Simulation summary

With PBE+D2, we obtain for Mg₄N (No. 221) a density of states N(E) averaged over approximately EF ± 0.2 eV of 0.362 states/eV per atom, a polycrystalline shear modulus in the Voigt-Reuss-Hill approximation of 51.23 GPa, an E_Hill of 125.7 GPa, a stiffness matrix element C11 of 126.2 GPa, a stiffness matrix element C12 of 52.00 GPa and a stiffness matrix element C44 of 63.62 GPa.
With HSE, we obtain for HfSnS2Se2 (P3m1) (-1.5% uniaxial strain along [11-20]) a calculated band gap of 1.3 eV.
Calculations on CaZnSeTe (No. 156) with GGA-PBEsol yield an enthalpy of formation of -1.0 eV/atom.
Calculations on CuGaPCl (No. 160) (ε_[0001] = +1.5%, uniaxial) with GGA-PBE yield an a-axis length of 3.865 Å, a lattice parameter c of 19.67 Å, a density of 3.909 g cm⁻³, a mean nearest-neighbor separation of 2.311 Å, a smallest first-neighbour distance of phosphorus of 2.206 Å and a longest P–neighbour distance in the first coordination sphere of 2.329 Å.